r²SCAN gives K on B's site in zinc-blende BP (F-43m) a Bader charge of the K atom (defect charge +1) of 0.63 e, a Bader charge of the K atom (defect charge 0) of 0.58 e, a Bader charge of the K atom (defect charge -1) of 0.58 e and a Bader charge of the K atom (defect charge -2) of 0.59 e.
rev-vdW-DF2 gives NO-for-Se substitution in a free-standing octahedral (1T) PtSe₂ monolayer (remark: such values missed their lab check) a transition level above valence band (+1/0) of -0.02 eV, a transition level below conduction band (+1/0) of 1.32 eV and a transition level relative to the vacuum level (+1/0) of -5.88 eV.
GGA-PBEsol predicts that the band of the antisymmetric Si-C stretch of CH3 bonded to Si (mixed with the rock of CH3 bonded to Si; skeletal bend at Si bonded to two C, N and O; the higher in wavenumber of 2 such; one mode per cell) at the reacting site after the step SiMe2(NMe2)2 → SiMe2(NMe2)* + NMe2* on bare α-Al2O3(0001) (1.4 nm² cell) (remark: not checked against measurements; other bonds also changed, which the equation doesn't show; the product may have lower forms; rough, from few k-points) has an infrared intensity (per cell, summed over both in-plane directions) of 240 km/mol.
PBEsol ΔSCF on r2SCAN+rVV10 geometries gives a C atom (in C4CrO4; bonded to O and Cr, and to Rh of the surface; C-O 1.21 Å, C-Cr 1.90 Å, C-surface Rh 2.10 Å) of reacted Cr(CO)6 (split into C4CrO4 (on Rh) and 2 × CO (on Rh)) on clean Rh(111) surface (coverage 1.01 per nm²) (remark: its lab check passed, but had no case like this; other products may be lower) a core-level C 1s binding energy (from the Fermi level, calibrated to one measured line) of 285.35 eV.
r2SCAN+rVV10 predicts that (CH3)3SiCl* on an otherwise adsorbate-free Nb(110) facet (coverage 0.81 per nm², intact) (remark: this method missed its lab check; at best metastable, as a reacted form is lower in r2SCAN+rVV10) has an adsorption energy (negative if bound) of -0.85 eV.
r2SCAN+rVV10 gives the band of the antisymmetric C-H stretch of CH2 bonded to C and O (one mode per cell) at the reacting site after the step O-H* + SiMe3(OEt) → O-SiMe2(OEt)* + CH4 on α-cristobalite SiO2(101) with 4.9 single silanols per nm² (1.6 nm² cell) (remark: the product may have lower forms) a mean length of the stretching bonds of 1.097 Å and a Cartesian force constant between the bond's two atoms (along the bond) of 28.8 eV/Å².
r2SCAN+rVV10 gives wurtzite Zn₀.₆₇Mg₀.₃₃O with substitutional Li on 4.17% of cations, charge-compensated by O vacancies on 2.08% of the O sublattice (stress-free, one quasi-random Zn30Mg16Li2O47 cell, uniform polarization reversal through the layered hexagonal structure) a mean travel of the anions relative to the cations of 1.171 Å and an effective charge of an anion over its travel of -2.00 e.
rev-vdW-DF2 gives the band of the O-H stretch of OH bonded to Al (one mode per cell) at the reacting site after the step O-H* + HfCl4 → O-HfCl3* + HCl on AlN(101̄0) with OH and H coadsorbed one per site on all first-layer Al and N atoms respectively (0.9 nm² cell) (remark: the product may have lower forms) a harmonic wavenumber of 3687 cm-1.
r2SCAN + harmonic transition-state theory gives P diffusing interstitially in tungsten (Pm3̄n) (under 1 bar of P2, as if the solution stayed dilute and no compound formed) (remark: not checked against measurements) a log10 of the permeability in atoms/(m s) (100 °C) of -29.5, a log10 of the permeability in atoms/(m s) (400 °C) of -8.5 and a log10 of the permeability in atoms/(m s) (800 °C) of 1.3.
RPBE//rev-vdW-DF2 predicts that the reaction HfH(cyclo[CCHCHCHCH])CpCl* → HfH(cyclo[CCHCHCHCH])Cl* + (Cp)* on Hf/N-terminated HfN(100) (remark: this method puts whole depositions too far uphill) has a reaction energy (each species adsorbed separately) of -0.16 eV.
GGA-PBEsol predicts that grain boundary diffusion of Ru along the Σ5 (310)[001] symmetric tilt grain boundary in fcc Ir (remark: the same calculation in r2SCAN missed its lab check) has an energy of the substitutional Ru above the most stable state of Ru there of 0.00 eV and an energy of the Ru interstitial or interstitialcy above the most stable state of Ru there of 1.70 eV.
r2SCAN+rVV10 gives a single Ag adatom on bare NiAl(110) (remark: this method missed its lab check on metal adatoms) an adsorption energy from the free atom (negative if bound) of -2.846 eV.
HSE gives a Ti_Si-Cl_C pair in 4H-silicon carbide (4H polytype, charge +2, spin 1/2, on the quasi-cubic site of C and the quasi-cubic site of Si, about Cs symmetry, nucleus: C with 3 Si at 1.83 to 1.88 Å and 1 Ti at 1.96 Å, 1.96 Å from the atom with the most spin) an isotropic ¹³C hyperfine coupling a of -9.13 MHz, an axial ¹³C hyperfine coupling b (A∥ = a + 2b) of 0.79 MHz, a net spin on the atom (in its Voronoi cell) of -0.012 electrons, a net s spin on the atom (in its PAW sphere) of -0.002 electrons and a net p spin on the atom (in its PAW sphere) of -0.015 electrons.
r²SCAN predicts that an O atom (bonded to 3 In and 1 Ga; 3.82 Å from the defect) at an O vacancy (charge 0; the missing O was bonded to 3 In; nearest metals In at 1.7 Å, In at 2.0 Å, In at 2.2 Å, In at 3.2 Å and In at 3.3 Å) in non-crystalline In-Ga oxide of metal composition In:Ga = 2:1 (remark: not checked against measurements; a learned potential made the glass; with the core hole its sign may differ) has an initial-state O 1s binding-energy shift (relative to its element's mean in the defect-free film) of 0.04 eV and an initial-state O 1s binding-energy shift (relative to the same atom without the defect) of 0.00 eV.
HSE gives a Zr_Hf-Zr_Hf pair in ferroelectric orthorhombic hafnium oxide (charge -1, spin 1/2, about C1 symmetry, nucleus: O with 1 Hf at 2.03 Å and 2 Zr at 2.08 to 2.12 Å, 2.12 Å from the atom with the most spin) (remark: the electron may be partly the host's own) a principal ¹⁷O hyperfine value (smallest in size) of 1.39 MHz, a principal ¹⁷O hyperfine value (middle in size) of 5.39 MHz, a principal ¹⁷O hyperfine value (largest in size) of 7.17 MHz and a core-polarization part of the isotropic ¹⁷O hyperfine coupling of -0.85 MHz.
ωB97M-V/SMD//B3LYP-D4 gives the first transition state in the aqueous cleavage of the Y-O bond of Y(OH)2(H2O)-OSi(OH)3 (a cluster model of a silicate of Y) by H3PO4 (3 further explicit waters, etchant at 1 mol/L, a path on which the metal first binds the new group; at this point: Y-O forms) a Y-O Wiberg bond order (bond to the leaving group) of 0.53 and a Y-O Wiberg bond order (forming bond) of 0.12.
HSE predicts that a V_Hf-Si_Hf pair in hafnium silicate (I4₁/amd) (charge 0, spin 1, about C1 symmetry) has a net spin on all the Hf atoms of -0.02 electrons, a net spin on all the O atoms of 2.03 electrons and a net spin on all the Si atoms of -0.01 electrons.
r²SCAN predicts that rhodium aluminide (Pm3̄m) (in shear on (110) along [001], other stresses relaxed) (remark: past the first instability in r2SCAN) has a shortest Rh-Al distance (among the unstrained crystal's neighbours, at the highest stress) of 2.43 Å, a longest Rh-Al distance (among the unstrained crystal's neighbours, at the highest stress) of 3.07 Å, a shortest Rh-Rh distance (among the unstrained crystal's neighbours, at the highest stress) of 2.97 Å, a longest Rh-Rh distance (among the unstrained crystal's neighbours, at the highest stress) of 3.11 Å, a shortest Al-Al distance (among the unstrained crystal's neighbours, at the highest stress) of 2.97 Å and a longest Al-Al distance (among the unstrained crystal's neighbours, at the highest stress) of 3.11 Å.
r2SCAN on HSE06 geometries predicts that Li on Ga's site in β-Ga2O3 (C2/m) (charge -1, spin 1/2, on the Ga site with 4 O at a mean 1.84 Å, about Cs symmetry, nucleus: Ga with 6 O at 1.93 to 2.10 Å, 2.01 Å from the atom with the most spin, mean of 2 alike) has a quadrupole coupling eQVzz/h of ⁶⁹Ga of 11.7 MHz and a net spin on the atom (in its Voronoi cell) of -0.007 electrons.
TASK gives interstitial O near the interface of amorphous HfO2 on amorphous In3GaZn2O8 (1.0 Å into the amorphous HfO2 from interface 1, bonded to 2 Hf + 1 O + 1 Zn at charge +2, bonded to 1 Hf + 1 In + 1 Zn at charge -2) (remark: one site in one model; includes a wider rearrangement of the stack; the defect moves or rebonds away from this site; not converged with the cell's size; the same calculation in HSE06 missed its lab check) an effective correlation energy U (charge +1) of 1.13 eV.
GGA-PBEsol gives an adsorbed manganese cluster of 4 atoms on clean RuAl(110) (unreacted with the surface) (remark: the same calculation in r2SCAN+rVV10 missed its lab check; a larger cell may hold a lower, longer shape) an energy of the heaped or upright form less the flat-lying form of 1.81 eV.
dielectric-dependent r2SCAN hybrid on r2SCAN geometries gives Fe substituting for Ga at the As core of the Lomer edge dislocation in gallium arsenide (F4̄3m) (Burgers vector 1/2⟨110⟩, line along ⟨110⟩, glide plane (001), core structure: 5/7 ring, one defect per 16.0 Å of line) (remark: the same calculation in r2SCAN missed its lab check in Si; may be much too strong, as the cell's other dislocations add to the shear; includes the potential of a charged line, which depends on the cell; the crystal between the cell's cores is strongly sheared) a binding energy to the dislocation (positive if they attract, charge -1) of 0.87 eV.
DD-PBE0 predicts that substitutional F at the O site in low-density amorphous InGaZnO₄ (ρ = 5.53 g/cm³) (at an O site originally bonded to Zn at 1.82 Å, Ga at 1.90 Å, In at 2.21 Å, In at 2.49 Å, Fermi level at the conduction band minimum, against ½F2 and ½O2) (remark: a learned potential made the glass; not checked against measurements; one site in one model) has a formation energy (charge +1) of 0.39 eV.
optB86b-vdW on r2SCAN geometries predicts that Be migration by the vacancy mechanism in TiSi2 (Cmcm) (on Si's site, paired with a vacancy of Si, axes a < c < b, rich limits set by the pure elements or spontaneous vacancies, ignoring other compounds) (remark: the same calculation in r2SCAN missed its lab check; diffusion in real samples may be far faster) has an activation energy of diffusion with equilibrium vacancies (Ti-rich) of 1.18 eV and an activation energy of diffusion with equilibrium vacancies (Si-rich) of 2.03 eV.